Calculated properties

With LAK + Landauer transport, we obtain for the bcc W Σ3 (112)[1$\bar{1}$0] coherent twin boundary with B at the boundary (interstitial, 2.71 solute atoms per nm²) (remark: the same calculation in r2SCAN missed its lab check on pure metals' clean boundaries; may not be converged) a ΔRA relative to the clean boundary of 0.3 fΩ m², a specific resistance of 1.40 fΩ m², an average reflection probability R of 50.6 % and a specific Landauer conductance (per unit area) of 0.3612 ×10¹⁵ S/m².